DFT results

NiBa3Ge2O8 [P-3m1, trigonal]
functional: r2SCAN+U
shear modulus: 51.2 GPa
Young's modulus: 131 GPa
Poisson ratio: 0.28
density: 5.93 g/cm³
hydrostatic bulk modulus: 97.5 GPa
universal anisotropy index: 0.55

Ga2TeSe2 [Cc, monoclinic]
functional: HSE06
computed least direct gap: 1.91 eV
computed band gap with spin-orbit coupling: 1.75 eV
computed least direct gap with spin-orbit coupling: 1.75 eV

RbHgInBr4 [C2/m]
functional: r2SCAN+rVV10
mean Bader charge (Rb): 0.87 e
mean Bader charge (Hg): 0.01 e
mean Bader charge (In): 1.42 e
mean Bader charge (Br): -0.58 e

ZnPdRhFe [F-43m, cubic]
functional: r2SCAN
formation energy: -0.36 eV/atom

NaLi2NpS4 [I-4m2]
functional: r2SCAN
nearest neighbours (Np–S): 2.48 Å
nearest neighbours (Li–S): 2.61 Å
nearest neighbours (Na–S): 2.72 Å

Zn2AuAgSr [Imm2, orthorhombic]
functional: r2SCAN
computed band gap with spin-orbit coupling: 0.00 eV

ordered Ba0.5Sr0.5Au [P4/mmm, tetragonal]
functional: r2SCAN
plasma frequency: 4.78 eV
rms Fermi velocity: 6.19 ×10⁵ m/s
resistivity times mean free path: 14.1 ×10⁻¹⁶ Ω m²
lowest plasma frequency: 4.71 eV
highest plasma frequency: 4.92 eV
resistivity times mean free path along best axis: 13.9 ×10⁻¹⁶ Ω m²

praseodymium monosilicide (PrSi) [Pnma, orthorhombic]
functional: r2SCAN
formation energy: -0.81 eV/atom

CeLiBrCl4 [C2/m, monoclinic]
functional: r2SCAN+rVV10
hole mass (at 26° from [10−1]): 1.8 m_e
hole mass (along [101]): 7.1 m_e
hole mass (along b): 20 m_e

LaNi2PtB [Imma]
functional: r2SCAN
bulk modulus: 139 GPa

Co2La2Ge2C [C2/m, monoclinic]
functional: r2SCAN
nearest neighbours (Co–C): 1.76 Å
nearest neighbours (Co–Ge): 2.38 Å
nearest neighbours (La–C): 2.75 Å

Rb3BiP2O8 [P-3m1, trigonal]
functional: r2SCAN shifted to the HSE06 gap+SOC
onset of direct absorption at 1 per μm: 4.61 eV
computed onset above band gap: 0.33 eV
onset of direct absorption at 10 per μm: 4.94 eV
direct absorption at 589 nm: 0.00 per μm
efficiency of an ideal solar cell 0.5 μm thick by direct absorption: 0.0 %